Simulation summary

[DFT (PBE)] CSi3 in P3m1, +1% uniaxial strain along [0001], other dimensions held (remark: without LO-TO splitting): maximum zone-center phonon frequency (no LO-TO splitting) = 682 cm^-1
[r2SCAN meta-GGA] Si2C3 in R3m, #160, at p = 9 GPa: electronic density of states near the Fermi level (within about 0.2 eV) = 0.049 states/eV per atom
[r2SCAN meta-GGA] ZrTiSn2S8 in C2/m, -3.6% biaxial strain in the (001) plane: total energy per atom referenced to zero strain = 22.35 meV/atom, mean in-plane normal stress in the tension-positive convention = -4.560 GPa
[DFT (PBE)] monoclinic BaBiO3 in C2/m, #12, sheared by +3.38% between the [100] and [010] axes (remark: doubtful: the gap is so narrow that the bands may be crossed or inverted): calculated Eg (direct) = 0.833 eV
[revPBE] ordered PbS0.5Se0.5, sheet, +1% in-plane biaxial strain: E_vac − E_VBM = 4.57 eV
[DFT-LDA] Co2NiGe6 in P-3m1, #164: electronic density of states near the Fermi level (within about 0.2 eV) = 0.295 states/eV per atom
[DFT (PBE)] Na3PO4 in I-42m, on the lattice of Na3VO4: calculated Eg (direct) = 3.550 eV
[DFT (PBE)] MnBi2Te4, sheet, +2% biaxial strain in its plane: CBM depth below vacuum = 4.33 eV
[PBE+D3] Sn3Si2C3 in Pm, #6 (remark: doubtful: it includes the strain energy of another functional's geometry): ΔHf = 0.59 eV/atom
[DFT (PBEsol)] CoAl in Cm, #8: magnetic moment = 0.12 μB/atom
[DFT (PBEsol)] Sc2TaNbO8 in I-4, #82: calculated Eg = 3.40 eV
[DFT (PBE)] Sc2CO in P3m1, #156, cell parameters taken from Ga2CO: mean nearest-neighbor separation = 2.002 angstrom, mean bond length between the Sc site and its 4 nearest neighbours = 2.027 angstrom
[r2SCAN meta-GGA] HfNbW2Mo2 in Imm2: theoretical density = 13.01 g/cm³, mean nearest-neighbor separation = 2.800 angstrom, a-axis lattice constant = 5.285 angstrom, unit-cell edge length b = 5.340 angstrom, unit-cell edge length c = 7.516 angstrom, mean bond length between the Nb site and its 16 nearest neighbours = 3.150 angstrom
[r2SCAN meta-GGA] AlTaO4 in I41md, #109: calculated Eg = 3.15 eV
[PET-MAD-S 1.6 (machine-learned potential)] In2AlNAs2 in P3m1, #156: lowest optical phonon frequency at Γ (imaginary shown as negative) = 41.99 cm^-1
[DFT (PBEsol)] inverse trirutile Mn2TeO6 in P42/mnm, #136, uniaxial strain ε = -3% along [110]: largest local magnetic moment (spin contribution) = 2.916 Bohr magnetons, total energy per atom referenced to zero strain = 10.62 meV/atom, σ_uniaxial (tensile > 0) = -10.72 GPa
[r²SCANh] Cu2InAlO4 in P-3m1, #164: calculated Eg = 1.65 eV
[PET-MAD-S 1.6 (machine-learned potential)] MgZn2O3 in P3m1, #156, +1.5% equibiaxial strain in (0001), other strain components zero (remark: without LO-TO splitting): maximum zone-center phonon frequency (no LO-TO splitting) = 583 cm^-1
[PET-OMAD-S (machine-learned potential)] ZrTiNb4N6 in C2, #5: V/N = 10.5 Å³/atom
[SevenNet-l3i5 (machine-learned potential)] body-centered tetragonal ZnO, uniaxial strain ε = -1% along [001]: lowest optical phonon frequency at Γ (imaginary shown as negative) = 47.99 cm^-1
[DFT (PBEsol)] Al3BN4 in P-43m, #215, (001) in-plane biaxial strain of +1.2%: hole effective mass (harmonic mean over directions) = 0.861 m₀, total energy per atom referenced to zero strain = 2.766 meV/atom, mean in-plane normal stress in the tension-positive convention = 4.040 GPa
[PET-OMAD-S (machine-learned potential)] ordered Si0.5Sn0.5 in P-3m1, #164: stiffness matrix element C44 = 22.16 GPa
[DFT (PBE)] TmSb in F-43m: calculated Eg = 0.00 eV
[DFT-LDA] BiNbAs2Cl2 in P-6m2, #187: calculated Eg = 0.00 eV